Relaxed structures from a DFT study of interstitial Ni at the 90° Shockley partial in Si (Fd-3m)

They can include metastable forms and reference structures, such as a clean host or a free molecule. Learned potentials proposed many of the starting structures, and made any amorphous part.

The defect in the dipole's cell (NiSi576), relaxed in r2SCAN:
577
Lattice="18.8433 -18.9121 -0.0004 21.0148 18.9121 -0.0003 0 0 15.3992" pbc="T T T"
Si 23.083 -12.991 0.045
Si 18.671 -12.201 0.042
Si 25.255 -12.157 0.035
Si 11.93 -9.847 0.035
Si 14.169 -9.047 0.001
Si 9.705 -5.785 0.049
Si 30.717 5.799 0.05
Si 26.255 9.06 0.001
Si 28.494 9.861 0.035
Si 15.165 12.18 0.025
Si 21.753 12.212 0.041
Si 17.341 13.004 0.042
Si 21.005 -16.151 0.106
Si 16.554 -15.348 0.096
Si 16.456 -12.988 0.051
Si 7.474 -6.653 0.054
Si 9.695 -3.37 0.069
Si 31.779 -2.879 0.109
Si 5.064 -2.746 0.111
Si 35.357 2.76 0.111
Si 8.647 2.898 0.128
Si 30.727 3.383 0.07
Si 4.339 3.569 0.104
Si 32.949 6.666 0.053
Si 23.968 13.001 0.05
Si 17.242 15.356 0.103
Si 23.868 15.36 0.095
Si 19.418 16.163 0.104
Si 37.943 -0.391 0.198
Si 2.48 0.404 0.2
Si 4.737 -0.391 0.265
Si 35.685 0.405 0.267
Si 9.09 0.62 0.534
Si 31.332 -0.605 0.557
Si 29.06 -0.616 1.435
Si 11.36 0.628 1.421
Si 15.745 -0.397 1.687
Si 18.008 0.391 1.749
Si 24.672 0.407 1.695
Si 26.372 -5.923 1.838
Si 26.434 -3.585 1.799
Si 13.149 -3.473 1.823
Si 19.904 -3.541 1.822
Si 28.649 -2.9 1.784
Si 15.45 -2.742 1.816
Si 22.141 -2.735 1.811
Si 22.413 -0.385 1.752
Si 18.288 2.739 1.811
Si 24.973 2.752 1.817
Si 11.776 2.91 1.781
Si 20.523 3.549 1.822
Si 27.273 3.487 1.825
Si 13.991 3.595 1.798
Si 14.053 5.934 1.838
Si 15.295 -9.837 1.93
Si 21.948 -9.843 1.916
Si 28.521 -9.797 1.86
Si 17.527 -9.054 1.917
Si 24.143 -9.037 1.904
Si 30.739 -6.786 1.855
Si 17.561 -6.691 1.873
Si 24.166 -6.693 1.861
Si 13.085 -5.853 1.879
Si 19.794 -5.9 1.863
Si 20.632 5.908 1.862
Si 27.338 5.867 1.88
Si 16.259 6.703 1.858
Si 22.864 6.701 1.873
Si 9.686 6.799 1.857
Si 16.281 9.048 1.898
Si 22.898 9.065 1.917
Si 11.904 9.81 1.861
Si 18.477 9.854 1.914
Si 25.129 9.85 1.93
Si 17.693 -16.141 2.03
Si 19.891 -15.348 2.023
Si 13.091 -13.015 1.984
Si 19.786 -12.993 1.973
Si 15.318 -12.208 1.97
Si 21.984 -12.198 1.963
Si 10.814 -9.022 1.96
Si 10.827 -6.618 1.962
Si 32.917 -5.978 1.961
Si 6.317 -5.883 1.984
Si 32.856 -3.645 2.026
Si 6.243 -3.511 2.023
Si 34.986 -2.756 2.037
Si 8.464 -2.647 2.03
Si 31.958 2.658 2.032
Si 5.438 2.769 2.039
Si 34.179 3.525 2.023
Si 7.566 3.661 2.04
Si 7.508 5.993 1.966
Si 29.596 6.632 1.962
Si 29.609 9.037 1.961
Si 18.44 12.209 1.96
Si 25.105 12.221 1.969
Si 20.638 13.005 1.971
Si 20.533 15.361 2.021
Si 22.73 16.154 2.029
Si 1.408 -0.399 2.118
Si 39.013 0.411 2.118
Si 34.62 -0.409 2.217
Si 5.805 0.423 2.213
Si 8.085 -0.31 2.393
Si 32.34 0.323 2.413
Si 12.374 -0.304 3.416
Si 28.051 0.315 3.429
Si 25.756 -0.395 3.592
Si 14.668 0.404 3.586
Si 29.653 -3.743 3.736
Si 16.554 -3.539 3.747
Si 23.207 -3.529 3.741
Si 18.816 -2.752 3.744
Si 25.429 -2.739 3.717
Si 12.025 -2.646 3.739
Si 19.084 -0.401 3.682
Si 21.338 0.409 3.683
Si 14.998 2.747 3.714
Si 28.398 2.658 3.741
Si 21.609 2.76 3.743
Si 17.221 3.535 3.736
Si 23.87 3.55 3.747
Si 10.773 3.757 3.732
Si 18.639 -9.841 3.847
Si 25.227 -9.824 3.833
Si 20.854 -9.048 3.835
Si 27.423 -9.048 3.787
Si 14.199 -6.666 3.808
Si 20.887 -6.689 3.793
Si 27.427 -6.728 3.768
Si 29.646 -6.049 3.768
Si 16.454 -5.901 3.793
Si 23.101 -5.885 3.782
Si 17.326 5.891 3.776
Si 23.97 5.913 3.794
Si 10.779 6.062 3.769
Si 12.998 6.739 3.768
Si 19.54 6.697 3.791
Si 26.224 6.681 3.808
Si 13.002 9.059 3.787
Si 19.572 9.056 3.832
Si 15.2 9.831 3.829
Si 21.786 9.852 3.846
Si 16.554 -15.348 3.947
Si 16.456 -12.988 3.901
Si 23.083 -12.991 3.894
Si 18.671 -12.201 3.891
Si 25.255 -12.157 3.885
Si 11.93 -9.846 3.884
Si 14.169 -9.046 3.851
Si 7.474 -6.651 3.903
Si 9.705 -5.785 3.898
Si 9.695 -3.369 3.919
Si 30.729 3.38 3.92
Si 30.718 5.798 3.899
Si 32.948 6.668 3.902
Si 26.254 9.061 3.851
Si 28.493 9.864 3.883
Si 15.172 12.164 3.877
Si 21.753 12.212 3.89
Si 17.342 13.002 3.892
Si 23.968 13 3.9
Si 23.869 15.36 3.946
Si 21.006 -16.151 3.955
Si 31.78 -2.881 3.969
Si 5.065 -2.746 3.962
Si 2.481 0.404 4.048
Si 35.357 2.759 3.961
Si 8.646 2.897 3.978
Si 4.339 3.569 3.953
Si 17.243 15.355 3.95
Si 19.419 16.163 3.954
Si 4.738 -0.391 4.114
Si 37.943 -0.392 4.051
Si 35.684 0.402 4.12
Si 31.339 -0.606 4.405
Si 9.089 0.619 4.384
Si 29.067 -0.614 5.285
Si 11.359 0.627 5.271
Si 15.744 -0.396 5.537
Si 24.681 0.407 5.541
Si 28.655 -2.896 5.64
Si 22.418 -0.385 5.6
Si 18.006 0.394 5.598
Si 11.775 2.908 5.631
Si 13.99 3.592 5.647
Si 28.52 -9.798 5.71
Si 30.738 -6.787 5.704
Si 17.561 -6.69 5.723
Si 24.167 -6.692 5.712
Si 13.085 -5.852 5.728
Si 19.795 -5.9 5.713
Si 26.372 -5.922 5.688
Si 26.439 -3.584 5.65
Si 13.149 -3.472 5.672
Si 19.903 -3.541 5.673
Si 15.45 -2.741 5.665
Si 22.139 -2.734 5.661
Si 18.286 2.743 5.659
Si 24.973 2.753 5.665
Si 27.271 3.488 5.67
Si 20.522 3.55 5.672
Si 14.053 5.93 5.686
Si 20.631 5.909 5.712
Si 27.337 5.868 5.728
Si 16.262 6.691 5.706
Si 22.863 6.702 5.723
Si 9.686 6.797 5.706
Si 16.287 9.032 5.743
Si 11.904 9.808 5.71
Si 13.091 -13.012 5.832
Si 19.787 -12.992 5.822
Si 15.319 -12.207 5.82
Si 21.984 -12.197 5.813
Si 15.295 -9.836 5.78
Si 21.948 -9.843 5.765
Si 17.527 -9.053 5.767
Si 10.814 -9.021 5.809
Si 24.144 -9.036 5.753
Si 10.827 -6.617 5.811
Si 32.918 -5.985 5.803
Si 6.317 -5.884 5.834
Si 7.507 5.992 5.816
Si 29.593 6.641 5.806
Si 29.608 9.043 5.808
Si 22.897 9.065 5.766
Si 18.479 9.849 5.762
Si 25.129 9.85 5.78
Si 18.444 12.203 5.807
Si 25.105 12.221 5.82
Si 20.639 13.004 5.821
Si 17.695 -16.141 5.879
Si 19.892 -15.348 5.872
Si 32.865 -3.653 5.877
Si 6.243 -3.512 5.874
Si 34.99 -2.757 5.885
Si 8.464 -2.648 5.88
Si 31.958 2.656 5.883
Si 5.437 2.769 5.889
Si 34.178 3.528 5.871
Si 7.566 3.66 5.89
Si 20.532 15.36 5.872
Si 22.729 16.153 5.879
Si 1.411 -0.399 5.966
Si 39.019 0.411 5.967
Si 34.62 -0.412 6.073
Si 5.804 0.422 6.063
Si 8.084 -0.31 6.243
Si 32.342 0.317 6.271
Si 12.373 -0.305 7.267
Si 28.053 0.322 7.277
Si 25.759 -0.392 7.443
Si 14.668 0.404 7.437
Si 19.084 -0.4 7.529
Si 21.339 0.409 7.53
Si 27.424 -9.048 7.636
Si 20.887 -6.688 7.643
Si 27.43 -6.726 7.616
Si 29.648 -6.039 7.615
Si 16.454 -5.9 7.643
Si 23.102 -5.884 7.632
Si 29.666 -3.729 7.596
Si 16.553 -3.538 7.596
Si 23.206 -3.528 7.589
Si 18.815 -2.751 7.593
Si 25.429 -2.736 7.565
Si 12.025 -2.646 7.589
Si 14.998 2.747 7.565
Si 28.392 2.665 7.588
Si 21.61 2.76 7.593
Si 17.221 3.535 7.589
Si 23.871 3.55 7.597
Si 10.772 3.755 7.582
Si 17.326 5.891 7.63
Si 23.971 5.913 7.643
Si 10.778 6.059 7.619
Si 12.998 6.734 7.617
Si 19.539 6.698 7.642
Si 13 9.053 7.635
Si 23.083 -12.991 7.744
Si 18.673 -12.198 7.741
Si 25.255 -12.157 7.734
Si 11.93 -9.843 7.733
Si 18.641 -9.839 7.697
Si 25.227 -9.823 7.683
Si 14.17 -9.045 7.7
Si 20.855 -9.046 7.685
Si 14.199 -6.665 7.658
Si 9.705 -5.785 7.748
Si 30.716 5.815 7.741
Si 26.225 6.679 7.658
Si 19.571 9.057 7.685
Si 26.254 9.06 7.701
Si 15.205 9.807 7.672
Si 21.785 9.852 7.697
Si 28.493 9.862 7.734
Si 15.188 12.135 7.7
Si 21.753 12.212 7.74
Si 17.349 12.996 7.739
Si 21.005 -16.151 7.806
Si 16.558 -15.343 7.796
Si 16.458 -12.984 7.75
Si 7.474 -6.652 7.754
Si 9.695 -3.369 7.769
Si 31.811 -2.916 7.828
Si 5.064 -2.747 7.812
Si 35.363 2.767 7.805
Si 8.646 2.896 7.828
Si 30.714 3.406 7.75
Si 4.339 3.568 7.803
Si 32.95 6.672 7.751
Si 23.967 13 7.751
Si 17.239 15.347 7.796
Si 23.868 15.36 7.797
Si 19.414 16.163 7.804
Si 37.949 -0.391 7.898
Si 2.479 0.404 7.899
Si 4.737 -0.392 7.964
Si 35.696 0.413 7.961
Si 9.088 0.618 8.234
Si 31.322 -0.584 8.272
Si 29.064 -0.612 9.136
Si 11.359 0.627 9.122
Si 15.745 -0.396 9.386
Si 22.415 -0.385 9.449
Si 18.007 0.393 9.448
Si 24.677 0.407 9.39
Si 26.373 -5.922 9.537
Si 26.433 -3.585 9.498
Si 13.149 -3.472 9.522
Si 19.903 -3.54 9.522
Si 28.645 -2.894 9.486
Si 15.45 -2.741 9.515
Si 22.139 -2.734 9.511
Si 18.287 2.742 9.51
Si 24.973 2.752 9.516
Si 11.775 2.908 9.481
Si 20.522 3.55 9.522
Si 27.273 3.487 9.524
Si 13.99 3.593 9.498
Si 14.053 5.931 9.538
Si 15.297 -9.833 9.63
Si 21.948 -9.843 9.615
Si 28.51 -9.811 9.56
Si 17.528 -9.051 9.617
Si 24.144 -9.036 9.603
Si 30.708 -6.82 9.553
Si 17.562 -6.689 9.573
Si 24.167 -6.693 9.561
Si 13.085 -5.852 9.578
Si 19.795 -5.899 9.563
Ni 32.835 -1.693 9.622
Si 20.631 5.909 9.563
Si 27.338 5.867 9.58
Si 16.26 6.696 9.561
Si 22.864 6.702 9.573
Si 9.681 6.788 9.556
Si 16.285 9.039 9.603
Si 22.898 9.065 9.617
Si 11.893 9.781 9.561
Si 25.129 9.85 9.63
Si 18.478 9.852 9.615
Si 17.693 -16.14 9.73
Si 19.891 -15.348 9.723
Si 13.095 -13.007 9.681
Si 19.787 -12.992 9.672
Si 15.322 -12.202 9.669
Si 21.984 -12.197 9.663
Si 10.814 -9.022 9.66
Si 10.827 -6.617 9.661
Si 32.923 -6.151 9.662
Si 6.317 -5.884 9.684
Si 32.884 -3.873 9.705
Si 6.243 -3.512 9.723
Si 34.979 -2.785 9.724
Si 8.464 -2.648 9.73
Si 31.947 2.716 9.706
Si 5.435 2.767 9.739
Si 34.185 3.534 9.716
Si 7.564 3.657 9.74
Si 7.503 5.987 9.666
Si 29.595 6.635 9.66
Si 29.609 9.039 9.66
Si 18.442 12.206 9.662
Si 25.105 12.22 9.67
Si 20.638 13.004 9.672
Si 20.529 15.36 9.721
Si 22.727 16.153 9.729
Si 1.408 -0.398 9.818
Si 39.015 0.412 9.818
Si 34.628 -0.37 9.913
Si 5.803 0.421 9.913
Si 8.084 -0.311 10.093
Si 32.276 0.44 10.217
Si 12.374 -0.305 11.117
Si 28.044 0.315 11.13
Si 25.751 -0.395 11.29
Si 14.668 0.404 11.287
Si 29.684 -3.724 11.421
Si 16.553 -3.538 11.446
Si 23.205 -3.53 11.439
Si 18.815 -2.751 11.443
Si 25.426 -2.739 11.415
Si 12.025 -2.646 11.439
Si 19.084 -0.4 11.379
Si 21.339 0.409 11.38
Si 14.998 2.747 11.415
Si 28.398 2.658 11.44
Si 21.61 2.76 11.443
Si 17.221 3.535 11.439
Si 23.871 3.55 11.447
Si 10.772 3.755 11.433
Si 18.639 -9.84 11.547
Si 25.229 -9.821 11.533
Si 20.854 -9.048 11.535
Si 27.426 -9.043 11.487
Si 14.199 -6.665 11.508
Si 20.886 -6.69 11.492
Si 27.434 -6.72 11.466
Si 29.654 -6.035 11.469
Si 16.454 -5.901 11.493
Si 23.101 -5.886 11.481
Si 17.326 5.891 11.482
Si 23.971 5.912 11.493
Si 10.778 6.059 11.47
Si 12.998 6.733 11.469
Si 19.539 6.698 11.493
Si 26.225 6.679 11.509
Si 13.001 9.053 11.491
Si 19.571 9.056 11.535
Si 15.206 9.805 11.545
Si 21.785 9.852 11.547
Si 16.551 -15.347 11.646
Si 16.456 -12.987 11.6
Si 23.083 -12.99 11.594
Si 18.671 -12.201 11.591
Si 25.256 -12.156 11.585
Si 11.93 -9.845 11.584
Si 14.17 -9.045 11.55
Si 7.474 -6.652 11.604
Si 9.705 -5.785 11.598
Si 9.695 -3.37 11.619
Si 31.807 -2.818 11.612
Si 30.725 3.391 11.62
Si 30.718 5.805 11.599
Si 32.951 6.669 11.602
Si 26.255 9.06 11.551
Si 28.494 9.861 11.584
Si 15.187 12.132 11.612
Si 21.753 12.212 11.591
Si 17.344 13.005 11.593
Si 23.968 13 11.6
Si 23.868 15.36 11.646
Si 21.006 -16.15 11.656
Si 5.064 -2.747 11.662
Si 37.944 -0.394 11.75
Si 2.479 0.404 11.749
Si 35.354 2.757 11.657
Si 8.646 2.896 11.678
Si 4.339 3.569 11.653
Si 17.227 15.36 11.651
Si 19.409 16.161 11.653
Si 4.736 -0.392 11.815
Si 35.685 0.399 11.824
Si 31.276 -0.551 12.137
Si 9.089 0.618 12.084
Si 29.024 -0.614 13.008
Si 11.359 0.626 12.972
Si 15.745 -0.396 13.236
Si 24.677 0.406 13.24
Si 26.439 -3.589 13.344
Si 28.655 -2.904 13.327
Si 22.415 -0.385 13.299
Si 18.008 0.393 13.298
Si 11.775 2.908 13.332
Si 13.99 3.592 13.349
Si 28.521 -9.796 13.41
Si 30.739 -6.784 13.404
Si 17.561 -6.69 13.423
Si 24.166 -6.694 13.41
Si 13.085 -5.853 13.428
Si 19.794 -5.9 13.413
Si 26.371 -5.925 13.387
Si 13.149 -3.473 13.372
Si 19.903 -3.541 13.372
Si 15.45 -2.741 13.365
Si 22.139 -2.735 13.361
Si 18.287 2.742 13.36
Si 24.974 2.752 13.365
Si 20.523 3.549 13.372
Si 27.275 3.486 13.373
Si 14.053 5.93 13.39
Si 20.631 5.909 13.413
Si 27.338 5.866 13.429
Si 16.262 6.69 13.416
Si 22.864 6.701 13.423
Si 9.686 6.799 13.406
Si 11.904 9.81 13.41
Si 13.092 -13.013 13.533
Si 19.786 -12.993 13.522
Si 15.319 -12.206 13.519
Si 21.983 -12.198 13.513
Si 15.295 -9.836 13.48
Si 21.947 -9.844 13.465
Si 17.527 -9.053 13.466
Si 10.814 -9.022 13.51
Si 24.143 -9.037 13.453
Si 10.827 -6.618 13.511
Si 32.91 -5.96 13.505
Si 6.317 -5.884 13.534
Si 32.85 -3.619 13.547
Si 7.508 5.993 13.516
Si 29.596 6.634 13.512
Si 16.287 9.03 13.463
Si 29.609 9.038 13.511
Si 22.898 9.065 13.467
Si 25.129 9.85 13.48
Si 18.478 9.852 13.466
Si 18.441 12.207 13.511
Si 25.105 12.22 13.519
Si 20.638 13.003 13.522
Si 17.692 -16.141 13.578
Si 19.89 -15.348 13.572
Si 6.243 -3.512 13.573
Si 34.986 -2.753 13.591
Si 8.464 -2.648 13.58
Si 31.959 2.664 13.583
Si 5.437 2.77 13.589
Si 34.18 3.527 13.571
Si 7.566 3.661 13.59
Si 20.529 15.359 13.569
Si 22.727 16.153 13.578
Si 1.409 -0.398 13.668
Si 39.016 0.411 13.667
Si 34.613 -0.41 13.768
Si 5.804 0.423 13.763
Si 8.084 -0.31 13.943
Si 32.337 0.332 13.978
Si 12.374 -0.305 14.966
Si 28.028 0.319 14.992
Si 25.743 -0.395 15.147
Si 14.669 0.404 15.137
Si 19.084 -0.401 15.229
Si 21.339 0.408 15.23
Si 27.423 -9.048 15.337
Si 20.887 -6.689 15.342
Si 27.427 -6.728 15.317
Si 29.646 -6.049 15.318
Si 16.454 -5.902 15.343
Si 23.101 -5.886 15.331
Si 29.653 -3.744 15.283
Si 16.553 -3.539 15.296
Si 23.207 -3.529 15.288
Si 18.816 -2.752 15.293
Si 25.431 -2.74 15.263
Si 12.025 -2.646 15.289
Si 14.998 2.746 15.265
Si 28.395 2.66 15.292
Si 21.61 2.759 15.292
Si 17.222 3.533 15.29
Si 23.872 3.549 15.296
Si 10.773 3.758 15.282
Si 17.327 5.887 15.334
Si 23.971 5.912 15.343
Si 10.78 6.063 15.319
Si 12.999 6.74 15.317
Si 19.539 6.698 15.342
Si 13.002 9.061 15.337
Si 18.639 -9.841 15.396
Si 25.226 -9.824 15.383
Si 20.854 -9.048 15.385
Si 14.199 -6.666 15.358
Si 26.225 6.679 15.358
Si 19.572 9.057 15.385
Si 15.196 9.842 15.379
Si 21.786 9.852 15.397
